DFT results

Cs2MnBr4 [I4/mmm, tetragonal] by LDA (remark: not the ground state) → magnetic moment 0.7 μB per atom
Mn3FePt4 [P4/mmm, tetragonal] by r2SCAN (remark: not the ground state) → magnetic moment 2.2 μB per atom
NbFe2Ni5 [I4/mmm], on the lattice of CrFe2Ni5 by rev-vdW-DF2 → magnetic moment 0.7 μB per atom
Mg2CrTaN4 [P2/m, monoclinic] by BEEF-vdW → magnetic moment 0.0 μB per atom
ordered VPtS3Te0.5Se0.5 [Cm, monoclinic], in the unit cell of Nb2Pt2S6TeSe by mTASK → magnetic moment 0.2 μB per atom
CoSnCl6 [R-3, rhombohedral] by HSE06 → magnetic moment 0.4 μB per atom
MnNi6Ga [P-6m2, hexagonal] by r2SCAN+SOC → magnetic moment 0.8 μB per atom
Cu2ZnVS4 [I-42m, tetragonal], in the unit cell of Cu2ZnSnS4 by PBEsol (remark: doubtful: it relaxed to a cell whose proportions differ from the given one's by over 8%) → magnetic moment 0.1 μB per atom
L12 Fe3Ga, 120-degree spin ordering by PBEsol → magnetic moment 0.0 μB per atom
CrPt5 [P4/mmm, tetragonal], +1% biaxial strain parallel to (001) by PBEsol (remark: doubtful) → magnetic moment 0.1 μB per atom
Sc4CoAg3 [P4/mmm, tetragonal], under uniaxial strain of +2.4% in the [001] direction by LDA+SOC → magnetic moment 0.0 μB per atom
Ti2MnIr2CoAl2 [P-4m2, tetragonal] by AM05 → magnetic moment 0.0 μB per atom
NpPd2Ge2 [I4/mmm, tetragonal] by LDA → magnetic moment 0.8 μB per atom
FeCo3Pd [P-1], P-1 order with 75% unlike pairs by r2SCAN → magnetic moment 1.7 μB per atom
ordered Mn2Pd4Mg0.5Zn0.5Bi [C2/m, monoclinic] by PBEsol → magnetic moment 1.1 μB per atom
PrSeCl [P4/nmm] by HSE06 → magnetic moment 0.7 μB per atom
Fe3CoSi4 [R3, rhombohedral], +1.2% biaxial strain parallel to (0001) by OFR2 → magnetic moment 0.4 μB per atom
PdCrSe4 [P2/m, monoclinic], ferromagnetic order by rev-vdW-DF2 → magnetic moment 0.4 μB per atom
SrPbZrVO6 [F-43m, cubic], in the unit cell of SrCaZrVO6 by vdW-DF-C09 → magnetic moment 0.1 μB per atom
TaRuFeIn [F-43m], on the lattice of TaRuFeAl by PBEsol → magnetic moment 0.0 μB per atom
MnRu [Pm-3m] by LDA → magnetic moment 1.5 μB per atom
KNaMnH6 [P4_2/mmc, tetragonal] by HSE06+SOC → magnetic moment 0.3 μB per atom
Ag2Ni5 [I4/mmm, tetragonal] by HSE06 (remark: doubtful: the cell isn't fully relaxed) → magnetic moment 0.6 μB per atom
AlVNb2O8 [Cm, monoclinic], ferromagnetic order by HSEsol → magnetic moment 0.2 μB per atom